When the reaction Hf(NEtMe)4 → HfC12H32N4(H)* (in which the surface's O-H bond parts, with what it took from the surface in brackets; Hf(NEtMe)4 = tetrakis(ethylmethylamido)hafnium) at a full inhibitor layer of trimethoxy(propyl)silane (bound by Si(nPr)(OMe)3 + H* → SiC5H13O2* + CH4O; 2.5 per nm²), less one molecule per cell, on amorphous HfO2 film surface with an areal OH density of 6.7/nm² (10 Pa gas pressure, 1.19 nm² cell) is calculated with transition-state theory on rev-vdW-DF2//r²SCAN+rVV10 (remark: not checked against measurements; crowded by its periodic images; one patch of a glass that a learned potential made; the product can fall back, so it assumes a further step that takes 1 s; with estimated vibrations), the base-10 logarithm of the per-site net rate in s⁻¹ at 150 °C, assuming no competing reactions is -13.6, the base-10 logarithm of the per-site net rate in s⁻¹ at 250 °C, assuming no competing reactions is -14.5 and the base-10 logarithm of the per-site net rate in s⁻¹ at 350 °C, assuming no competing reactions is -15.1. When the reaction Hf(NMe2)4 → Hf(NMe2)3* + NMe2* (Hf(NMe2)4 = tetrakis(dimethylamido)hafnium) at a full inhibitor layer of 1-octanethiol (bound by OctSH → C8H17S* + ½ H2; 6.1 per nm²) on clean (110) surface of tungsten (10 Pa gas pressure, 1.48 nm² cell) is calculated with transition-state theory on r²SCAN+rVV10 (remark: not checked against measurements; from a constrained structure, not a true saddle; the final products' energy is unknown; the inhibitors move aside, over an unknown barrier; with estimated vibrations), the base-10 logarithm of the per-site net rate in s⁻¹ at 150 °C, assuming no competing reactions is -176.1, the base-10 logarithm of the per-site net rate in s⁻¹ at 250 °C, assuming no competing reactions is -143.8 and the base-10 logarithm of the per-site net rate in s⁻¹ at 350 °C, assuming no competing reactions is -121.8. We ran transition-state theory on r²SCAN+rVV10 on the reaction O-[C10H23Si]* + Ru(EtCp)2 → O-Ru(EtCp)* + [C10H23Si]EtCp (Ru(EtCp)2 = bis(ethylcyclopentadienyl)ruthenium) at a full inhibitor layer of (dimethylamino)dimethyl(octyl)silane (bound by SiMe2(nOct)(NMe2) + H* → SiC10H23* + C2H7N; 2.8 per nm²) on amorphous SiO2 film surface with an areal OH density of 4.1/nm² (10 Pa gas pressure, 1.45 nm² cell) (remark: not checked against measurements; a structure isn't fully relaxed; from a constrained structure, not a true saddle; one patch of a glass that a learned potential made; the final products' energy is unknown; the slab has a lower form; with estimated vibrations) and found that its base-10 logarithm of the per-site net rate in s⁻¹ at 150 °C, assuming no competing reactions is -58.0, its base-10 logarithm of the per-site net rate in s⁻¹ at 250 °C, assuming no competing reactions is -47.6 and its base-10 logarithm of the per-site net rate in s⁻¹ at 350 °C, assuming no competing reactions is -40.4. When the reaction [C2H3O2]* + Ru(PhEt)(Et-chd) → [C2H3O2]Ru(PhEt)* + Et-chd (Ru(PhEt)(Et-chd) = (1-ethyl-1,4-cyclohexadiene)(ethylbenzene)ruthenium) at a full inhibitor layer of acetic acid (bound by AcOH → C2H3O2* + ½ H2; 6.7 per nm²) on clean (111) surface of copper (10 Pa gas pressure, 1.48 nm² cell) is calculated with transition-state theory on rev-vdW-DF2//r²SCAN+rVV10 (remark: not checked against measurements; from a constrained structure, not a true saddle; the true top may be higher; with estimated vibrations), the base-10 logarithm of the per-site net rate in s⁻¹ at 150 °C, assuming no competing reactions is -19.0, the base-10 logarithm of the per-site net rate in s⁻¹ at 250 °C, assuming no competing reactions is -15.2 and the base-10 logarithm of the per-site net rate in s⁻¹ at 350 °C, assuming no competing reactions is -12.7. When the reaction [C4H9S]* + AlEt3 → Et* + [C4H9S]AlEt2 (AlEt3 = triethylaluminium) at a full inhibitor layer of butanethiol (bound by BuSH → C4H9S* + ½ H2; 5.7 per nm²) on clean (0001) surface of ruthenium (10 Pa gas pressure, 1.57 nm² cell) is calculated with transition-state theory on rev-vdW-DF2//r²SCAN+rVV10 (remark: not checked against measurements; from a constrained structure, not a true saddle; the final products' energy is unknown; with estimated vibrations), the base-10 logarithm of the per-site net rate in s⁻¹ at 150 °C, assuming no competing reactions is -39.5, the base-10 logarithm of the per-site net rate in s⁻¹ at 250 °C, assuming no competing reactions is -32.5 and the base-10 logarithm of the per-site net rate in s⁻¹ at 350 °C, assuming no competing reactions is -27.7. We ran transition-state theory on rev-vdW-DF2//r²SCAN+rVV10 on the reaction [C6H5N]H* + Ru(EtCp)(NC4H4) → [C6H5N]Ru(NC4H4)* + EtCpH (Ru(EtCp)(NC4H4) = (ethylcyclopentadienyl)(pyrrolyl)ruthenium) at a full inhibitor layer of aniline (bound by aniline → C6H6N* + ½ H2; 4.5 per nm²), less one molecule per cell, on pristine (100) surface of TiN (10 Pa gas pressure, 1.78 nm² cell) (remark: not checked against measurements; from a constrained structure, not a true saddle; the final products' energy is unknown; with estimated vibrations) and found that its base-10 logarithm of the per-site net rate in s⁻¹ at 150 °C, assuming no competing reactions is -33.3, its base-10 logarithm of the per-site net rate in s⁻¹ at 250 °C, assuming no competing reactions is -27.2 and its base-10 logarithm of the per-site net rate in s⁻¹ at 350 °C, assuming no competing reactions is -22.9. When the reaction Co(CO)2* + H2 → CoH(CO)2* + H* (with that H on an atom that held the fragment) on amorphous Al2O3 with 7.2 OH per nm², carrying the product of O-H* + CoCp(CO)2 → O-Co(CO)2* + CpH (1.11 nm² cell, gas at 10 Pa) is calculated with transition-state theory on optB88-vdW//r²SCAN+rVV10 (remark: not checked against measurements; one patch of a glass that a learned potential made; the product can fall back, so it assumes a further step that takes 1 s; the slab has a lower form; with estimated vibrations), the base-10 logarithm of the per-site net rate in s⁻¹ at 150 °C, assuming no competing reactions is -17.0, the base-10 logarithm of the per-site net rate in s⁻¹ at 250 °C, assuming no competing reactions is -16.0, the base-10 logarithm of the per-site net rate in s⁻¹ at 350 °C, assuming no competing reactions is -15.3 and the base-10 logarithm of the per-site net rate in s⁻¹ at 450 °C, assuming no competing reactions is -14.8. We ran transition-state theory on optB88-vdW//r²SCAN+rVV10 on the reaction HfCp(NMe2)3 → C11H22HfN3* + H* (by C-H scission; HfCp(NMe2)3 = (cyclopentadienyl)tris(dimethylamido)hafnium) on bare (010) surface plane of NiSi (Pnma indexing, shortest cell edge along b) (10 Pa gas pressure, 1.13 nm² cell) (remark: r2SCAN+rVV10 missed its lab check on sticking probabilities; assumes that the H is carried off; crowded by its periodic images; the slab has a lower form) and found that its base-10 logarithm of the per-site net rate in s⁻¹ at 150 °C, assuming no competing reactions is -4.1, its base-10 logarithm of the per-site net rate in s⁻¹ at 250 °C, assuming no competing reactions is -2.3, its base-10 logarithm of the per-site net rate in s⁻¹ at 350 °C, assuming no competing reactions is -3.0 and its base-10 logarithm of the per-site net rate in s⁻¹ at 450 °C, assuming no competing reactions is -3.6. We ran transition-state theory on rev-vdW-DF2//r²SCAN+rVV10 on the reaction MoCl5 → MoCl4* + Cl* at a full inhibitor layer of aniline (bound by aniline → C6H6N* + H*; 3.6 per nm²) on CoSi2(111) (bare, Si-Co-Si termination) (10 Pa gas pressure, 1.10 nm² cell) (remark: not checked against measurements; an unconfirmed saddle; the adsorbed precursor is ionized, so this holds only at about one per cell; the product can fall back, so it assumes a further step that takes 1 s; with estimated vibrations) and found that its base-10 logarithm of the per-site net rate in s⁻¹ at 250 °C, assuming no competing reactions is -1.0, its base-10 logarithm of the per-site net rate in s⁻¹ at 400 °C, assuming no competing reactions is -4.0 and its base-10 logarithm of the per-site net rate in s⁻¹ at 550 °C, assuming no competing reactions is -5.9. When the reaction HfCl4 → HfCl3* + Cl* at a full inhibitor layer of (dimethylamino)trimethylsilane (bound by SiMe3(NMe2) → SiC3H9* + C2H6N*; 1.1 per nm²), less one molecule per cell, on Mo(110)-(2×1)-O (0.5 ML, threefold hollow sites) (10 Pa gas pressure, 1.82 nm² cell) is calculated with transition-state theory on optB88-vdW//r²SCAN+rVV10 (remark: not checked against measurements; from a constrained structure, not a true saddle; the product can fall back, so it assumes a further step that takes 1 s; with estimated vibrations), the base-10 logarithm of the per-site net rate in s⁻¹ at 150 °C, assuming no competing reactions is 1.6, the base-10 logarithm of the per-site net rate in s⁻¹ at 250 °C, assuming no competing reactions is 1.3 and the base-10 logarithm of the per-site net rate in s⁻¹ at 350 °C, assuming no competing reactions is 1.1. When the reaction Ru(PhEt)(Et-chd·H)* + H2 → RuH(PhEt)* + Et-chd·H2 on β-Si3N4(0001) with 6.0 OH and 6.0 NH per nm², carrying the product of O-H* + Ru(PhEt)(Et-chd) → O-Ru(PhEt)(Et-chd·H)* (10 Pa gas pressure, 1.50 nm² cell) is calculated with transition-state theory on optB88-vdW//r²SCAN+rVV10 (remark: not checked against measurements; a lower path may exist; the slab has a lower form), the base-10 logarithm of the per-site net rate in s⁻¹ at 150 °C, assuming no competing reactions is -6.1, the base-10 logarithm of the per-site net rate in s⁻¹ at 250 °C, assuming no competing reactions is -4.4, the base-10 logarithm of the per-site net rate in s⁻¹ at 350 °C, assuming no competing reactions is -3.2 and the base-10 logarithm of the per-site net rate in s⁻¹ at 450 °C, assuming no competing reactions is -2.3.